Simulation summary

- NiZn2O3 [Cm]: PBEsol (remark: not the ground state) average distance from the Ni site to its 4 nearest neighbors 1.928 Å